Calculated properties

1. fluorite-type CoSi2, (110)-plane biaxial strain: +2%: SCAN+rVV10 density of states within about 0.2 eV of the Fermi level 0.334 states/eV per atom, mean Fermi velocity 7.578 10⁵ m/s, energy relative to the unstrained cell 8.640 meV/atom, mean in-plane stress, positive in tension 5.001 GPa
2. HfSnSe2Te2 (space group P-3m1): SCAN+rVV10 density of states within about 0.2 eV of the Fermi level 0.271 states/eV per atom
3. Y3RhAl3Ge2 (space group P-62m): MS2 density of states within about 0.2 eV of the Fermi level 0.271 states/eV per atom
4. NbRuCo2 (space group P4/mmm), +4.5% shear deformation between [001] and [110]: DFT-HSE06 density of states within about 0.2 eV of the Fermi level 0.545 states/eV per atom, mean Fermi velocity 5.106 10⁵ m/s, energy relative to the unstrained cell 14.46 meV/atom, shear stress 8.407 GPa
5. IrB4 (space group R-3m), fixed NiB4 cell: TM density of states within about 0.2 eV of the Fermi level 0.395 states/eV per atom
6. 1T-NbSe2, +3.6% shear deformation between [11-20] and [0001]: HSE06+D3(BJ) density of states within about 0.2 eV of the Fermi level 0.418 states/eV per atom, mean Fermi velocity 6.451 10⁵ m/s, energy relative to the unstrained cell 2.706 meV/atom, shear stress 1.169 GPa
7. TaMo5 (space group P2/m), +1% [100] uniaxial strain: WC density of states within about 0.2 eV of the Fermi level 0.507 states/eV per atom, energy relative to the unstrained cell 1.485 meV/atom, uniaxial stress, positive in tension 2.825 GPa
8. NbPt3 (space group Pm-3m): BEEF-vdW density of states within about 0.2 eV of the Fermi level 1.453 states/eV per atom, mean Fermi velocity 2.241 10⁵ m/s
9. RuB (space group P63/mmc): r2SCAN+SOC density of states within about 0.2 eV of the Fermi level 0.741 states/eV per atom, mean Fermi velocity 3.957 10⁵ m/s
10. Fe2SnGe (space group Fm-3m): mBEEF density of states within about 0.2 eV of the Fermi level 0.199 states/eV per atom, mean Fermi velocity 5.561 10⁵ m/s
11. PtIn4 (space group Pm-3m): DFT (LDA) density of states within about 0.2 eV of the Fermi level 0.589 states/eV per atom
12. BaInN (space group P4/nmm): DFT-PBEsol density of states within about 0.2 eV of the Fermi level 0.285 states/eV per atom, shear modulus (Hill average) 26.09 GPa, Young's modulus (Hill average) 67.34 GPa, elastic constant C11 80.00 GPa, elastic constant C12 29.54 GPa, elastic constant C13 34.87 GPa
13. MnCo2Al4 (space group R-3m): DFT-PBEsol (remark: not the ground state) density of states within about 0.2 eV of the Fermi level 0.427 states/eV per atom, spin polarisation near the Fermi level -16.46 %, shear modulus (Hill average) 85.33 GPa, Young's modulus (Hill average) 214.9 GPa, elastic constant C11 277.9 GPa, elastic constant C12 116.2 GPa
14. Rb2PdF5 (space group P4/mmm), at 5 GPa: HSE12s density of states within about 0.2 eV of the Fermi level 0.052 states/eV per atom
15. Hf2ZrCN2 (space group P3m1): DFT (LDA) density of states within about 0.2 eV of the Fermi level 0.278 states/eV per atom
16. Y2PdRh (space group P4/mmm): HSE12s density of states within about 0.2 eV of the Fermi level 0.519 states/eV per atom, mean Fermi velocity 6.080 10⁵ m/s
17. L12 Pt3Ag (space group Pm-3m): MN12-L (remark: doubtful) density of states within about 0.2 eV of the Fermi level 0.863 states/eV per atom
18. Pt2Se3Te (space group P3m1): BEEF-vdW density of states within about 0.2 eV of the Fermi level 0.274 states/eV per atom
19. Zr4Si2CN (space group P-3m1), (0001)-plane biaxial strain: -0.75%: DFT-PBEsol density of states within about 0.2 eV of the Fermi level 0.345 states/eV per atom, energy relative to the unstrained cell 1.446 meV/atom, mean in-plane stress, positive in tension -2.063 GPa
20. ZrVGe (space group I4/mmm): DFT-PBEsol density of states within about 0.2 eV of the Fermi level 0.581 states/eV per atom
21. InCu3 (space group P-6m2): DFT (LDA) (remark: doubtful) density of states within about 0.2 eV of the Fermi level 0.256 states/eV per atom
22. BaCuAl2 (space group R-3m), fixed BaPtAl2 cell: r2SCAN-L density of states within about 0.2 eV of the Fermi level 0.775 states/eV per atom, mean Fermi velocity 4.028 10⁵ m/s
23. TiTa2Mo (space group F-43m): AM05 density of states within about 0.2 eV of the Fermi level 1.502 states/eV per atom, mean Fermi velocity 4.555 10⁵ m/s
24. GeSiC (space group P3m1), at 12 GPa: rMGGAC density of states within about 0.2 eV of the Fermi level 0.164 states/eV per atom
25. NbN (space group Pm-3m): DFT (LDA) density of states within about 0.2 eV of the Fermi level 0.798 states/eV per atom
26. AgPdSn2 (space group P4/mmm): DFT-PBEsol density of states within about 0.2 eV of the Fermi level 0.394 states/eV per atom, mean Fermi velocity 8.190 10⁵ m/s, elastic constant C11 102.1 GPa, elastic constant C12 70.49 GPa, elastic constant C13 84.93 GPa, elastic constant C33 98.52 GPa
27. TiTa3 (space group P4/mmm): vdW-DF3-opt1 density of states within about 0.2 eV of the Fermi level 1.629 states/eV per atom, mean Fermi velocity 4.136 10⁵ m/s
28. Mg2ScSn (space group P4/mmm), at 4 GPa: WC density of states within about 0.2 eV of the Fermi level 0.368 states/eV per atom, mean Fermi velocity 6.398 10⁵ m/s
29. LaScNi2Al2 (space group P-3m1): DFT-HSE06 density of states within about 0.2 eV of the Fermi level 0.610 states/eV per atom
30. MoMnFeAl (space group P4mm), (100)-plane biaxial strain: +1.2%: LAK density of states within about 0.2 eV of the Fermi level 0.365 states/eV per atom, mean Fermi velocity 2.714 10⁵ m/s, energy relative to the unstrained cell 5.144 meV/atom, mean in-plane stress, positive in tension 5.455 GPa
31. Ti2N (space group R-3m), fixed Mo2N cell: WC density of states within about 0.2 eV of the Fermi level 0.954 states/eV per atom, mean Fermi velocity 2.569 10⁵ m/s
32. NbNi4 (space group I4/m): DFT-PBEsol density of states within about 0.2 eV of the Fermi level 1.171 states/eV per atom, shear modulus (Hill average) 81.75 GPa, Young's modulus (Hill average) 219.4 GPa, elastic constant C11 319.0 GPa, elastic constant C12 175.0 GPa, elastic constant C13 197.4 GPa